First-principles data

Calculations on the gas-phase reaction Hf(CH3O)3Cp + B(OH)(OSiH3)2 → Hf(OB(OSiH3)2)(CH3O)2Cp + CH3OH (second reactant: a molecular model of boron's hydroxyl; surface modeled: silica) with PBE0-D3(BJ)//ωB97X-D3(BJ) (remark: not checked against measurements) yield a reaction enthalpy at 298 K of -14.5 kJ/mol. With ωB97M-V//PBE0-D3(BJ), we obtain for the gas-phase reaction RhI3 → RhI2 + I (remark: not checked against measurements; unsure, as CCSD(T) disagrees; a ground state's spin is unsure) a reaction enthalpy at 298 K of 144.5 kJ/mol. Calculations on the gas-phase reaction GaH2(SMe) → GaH + MeSH with ωB97M(2)//PBE0-D3(BJ) (remark: not checked against measurements) yield a reaction enthalpy at 298 K of 155.4 kJ/mol. Calculations on the gas-phase reaction GaMe2(OiPr) → GaHMe2 + Me2CO with ωB97M-V//PBE0-D3(BJ) (remark: not checked against measurements) yield a reaction enthalpy at 298 K of 116.4 kJ/mol, a Gibbs energy of reaction at 298 K and 1 bar of 65 kJ/mol, a Gibbs energy of reaction at 500 K and 1 bar of 30 kJ/mol and a Gibbs energy of reaction at 700 K and 1 bar of -6 kJ/mol.